Calculated properties

We ran PET-OMat-S (machine-learned potential) on LiBeAs in P4/nmm (+3% biaxial strain in the (100) plane) and found that its energy relative to the unstrained structure is 11.03 meV per atom and its average in-plane normal stress (+ tensile, − compressive) is 3.667 GPa.
When LiGeP in R3m is calculated with PET-OMAD-S (machine-learned potential), the modulus of rigidity (Hill average) is 29.83 GPa, the E_Hill is 73.16 GPa, the single-crystal elastic constant C11 is 117.7 GPa, the single-crystal elastic constant C12 is 26.98 GPa, the single-crystal elastic constant C13 is 22.88 GPa and the single-crystal elastic constant C33 is 51.55 GPa.
We ran MACE-MPA-0 (machine-learned potential) on SrLaAsS in R3m and found that its cell volume per atom is 29.0 A^3/atom.
We ran PET-OMAD-S (machine-learned potential) on ordered Mg0.5Zn1.5Cu in P6/mmm and found that its single-crystal elastic constant C44 is 48.13 GPa, its Poisson's ratio (Voigt–Reuss–Hill average) is 0.274, its longitudinal sound speed in the polycrystalline material is 4.925 km/s, its shear sound speed (polycrystalline) is 2.749 km/s and its Debye temperature ΘD from the average sound velocity is 373.2 K.